Computed values

Formula & Symmetry & Functional & Result \\
\hline
CoPtCu$_5$ & #8 & DFT-r2SCAN & DOS within ~0.2 eV of E$_F$ 0.414 states/eV per atom; spin polarisation near the Fermi level -28.59 %; largest atomic spin magnetic moment 1.867 Bohr magnetons \\
Pu$_2$Rh$_2$In & #127 & DFT-PBEsol & K$_0$ 118 GPa \\
Hf$_2$Au$_2$Al$_3$Ga & #69 & PET-MAD-S 1.6 (machine-learned potential) & K$_0$ 114 GPa \\
TiTa$_2$S$_2$Se$_4$ & #156 & vdW-DF3-opt1 & DOS within ~0.2 eV of E$_F$ 0.757 states/eV per atom \\